{"compound": "low-cristobalite SiO2(101) (single-silanol coverage: 4.9 nm⁻²)", "system": "band of the rock of CH3 bonded to N (mixed with the antisymmetric deformation of CH3 bonded to N; the highest in wavenumber of 3 such; 3 modes per cell) at the reacting site after the step Mg-O-H* + Hf(NMe2)4 → Mg-O-Hf(NMe2)3* + HNMe2 (earlier: MgCp2 binds at O-H and loses Cp as CpH, then H2O replaces the grafted group's Cp with OH, releasing CpH), cell area 1.6 nm²", "method": "r2SCAN+rVV10", "remark": "not checked against measurements; the product may have lower forms", "infrared intensity (per cell, field normal to the surface) [km/mol]": 22}